DFT results

When the (100) surface of CsKS (P4/nmm) (7.6 Å film) is calculated with HSE06, the IP is 3.32 eV.